First-principles data

Compound; Symmetry; Case; Functional; Remark; Heat of formation [eV/atom]
BrCl3Mg2; P-6m2; -; DFT (PBEsol); -; -1.63
AlGa2O6Sc; R-3; R-3 atomic arrangement with 100% mixed pairs; r2SCAN meta-GGA; doubtful: it includes the strain energy of another functional's geometry; -2.75